ZnCoO2 (space group P-4m2) / r2SCAN+U / mean atomic volume: 12 Å³ per atom